Calculated properties

NiO/MgO/Ag(100) under 2% compressive strain; our DFT code (r2SCAN); work function 3.81 eV; ordering energy 115 meV; film's stress -1.01 N/m; work of separation 0.557 J/m²
MnO on CaO-covered Mo(100); PBE+U; work function 2.63 eV; ordering energy 13.1 meV; film's stress -6.27 N/m; work of separation 1.58 J/m²
Pd(100)|NiO|NiO|MgO at +2% strain; VASP (PBE+U); work function 3.24 eV; ordering energy 61.1 meV; work of separation 0.821 J/m²
Au(100)|NiO|NiO|NiO at −2% strain; VASP (PBE+U); work function 4.03 eV; ordering energy 65.7 meV; work of separation 0.342 J/m²
MgO/MnO/MgO/Ag(100) slab (ε = −0.3%); our DFT code (r2SCAN); work function 2.70 eV; ordering energy 44.2 meV; film's stress -2.77 N/m; work of separation 0.766 J/m²
Au(100)|MgO|NiO at +1.5% strain; VASP (PBE+U); work function 4.31 eV; ordering energy 41.3 meV; work of separation 0.383 J/m²
Ag(100)/NiO/ZnO/NiO stack at +0.7% strain; VASP (PBE+U); work function 3.61 eV; ordering energy 59.1 meV; work of separation 0.475 J/m²
Ag(100)|NiO|NiO|NiO at +1.2% strain; PBE+U; work function 3.64 eV; ordering energy 68.8 meV; film's stress 1.15 N/m; work of separation 0.496 J/m²